According to DFT (LDA), Cu incorporated on the Cd sublattice in Cs3CdH5 (I4/mcm) (1 out of 4) (remark: doubtful: the moment doesn't fit the electron count, so bands are partly filled on this k-mesh) has a computed width of the largest electronic gap close to E_F of 2.480 eV and a computed energy of the lowest unoccupied state relative to the highest occupied state of 0.000 eV.
At the DFT (r2SCAN) level, Y4ScAs5 (I4/m) shows an electronic density of states near the Fermi level (within about 0.4 eV) of 0.090 states/eV per atom.
At the hybrid DFT (HSE06) level, the (11-20) face of SrMgZn (P-6m2) (12.0 Å thick layer) shows a WF of 3.00 eV.
According to r²SCAN+D3(BJ), a two-dimensional crystal of ZrS2Br2 (P-1) (4-layer stack) (remark: doubtful: the cell may not be fully relaxed) has a z_max − z_min of the atomic positions of 23.26 Å and an average interlayer spacing of 6.432 Å.
At the SevenNet-l3i5 (machine-learned potential) level, N incorporated on the O sublattice (4-fold site) in PtAgBi2O6 (R3) (1 out of 18) shows a substitutional energy of 3.27 eV.
At the DFT (PBEsol) level, ScAl2B3N6 (P31m) shows a highest Γ-point phonon frequency of the simulation cell of 1052 cm-1.
At the hybrid DFT (HSE06) level, Y incorporated on the La sublattice in La3CSb (Pm-3m) (1 out of 24) shows a substitutional energy of -0.06 eV.
At the DFT (PBEsol) level, PtAu (P4/mmm) shows an electronic density of states near the Fermi level (within about 0.4 eV) of 0.980 states/eV per atom, a G_VRH of 41.33 GPa, an E_VRH of 116.9 GPa, a Poisson's ratio (Voigt–Reuss–Hill average) of 0.414, a longitudinal sound velocity v_l (polycrystalline) of 3.723 km s⁻¹ and a polycrystalline shear wave velocity of 1.423 km s⁻¹.